Computed values

compound & symmetry & method & enthalpy of formation [eV atom⁻¹] \\
\hline
KZrF$_{5}$ & #71 & r2SCAN+SOC & -3.76 \\
TaTiMoRh & P4mm & vdW-DF3-opt2 & -0.46 \\